{"formula": "K2PdBr3Cl", "sg": "#38", "xc": "PBEsol", "enthalpy of formation [eV/atom]": -1.3}
{"formula": "ZrRh3B2", "sg": "P6/mmm", "xc": "LDA", "remark": "doubtful: it includes the strain energy of another functional's geometry", "enthalpy of formation [eV/atom]": -0.7}
{"formula": "VPO5", "sg": "P4/nmm", "xc": "PBEsol", "enthalpy of formation [eV/atom]": -2.3, "expt.": "VPO5 (phase not stated): formation enthalpy = -1658.5 kJ/mol (298 K)"}
{"formula": "BaSrAs", "sg": "I4/mmm", "xc": "SevenNet-l3i5 (machine-learned potential)", "enthalpy of formation [eV/atom]": -0.8}
{"formula": "CoGe3", "sg": "P42/mnm", "xc": "SevenNet-l3i5 (machine-learned potential)", "enthalpy of formation [eV/atom]": 0.0}
{"formula": "Ti2RuSeS2", "sg": "#5", "xc": "PBEsol", "enthalpy of formation [eV/atom]": -1.0}
{"formula": "CoAg", "sg": "#187", "xc": "PBEsol", "enthalpy of formation [eV/atom]": 0.5}
{"formula": "ScPS2Te2", "sg": "#5", "xc": "PET-OMAD-S+D3(BJ) (machine-learned potential)", "enthalpy of formation [eV/atom]": -0.6}
{"formula": "TaNb3As2P2", "sg": "#8", "xc": "PET-OMat-S (machine-learned potential)", "enthalpy of formation [eV/atom]": -0.8}
{"formula": "W2Mo2S7Se", "sg": "#156", "xc": "SevenNet-l3i5+D3(BJ) (machine-learned potential)", "enthalpy of formation [eV/atom]": -0.9}
{"formula": "In2Ga2As3Sb", "sg": "#160", "xc": "rev-vdW-DF2", "remark": "doubtful: it includes the strain energy of another functional's geometry", "enthalpy of formation [eV/atom]": -0.1}
{"formula": "LiMnNiF6", "sg": "#15", "xc": "PBE+U", "enthalpy of formation [eV/atom]": -2.7}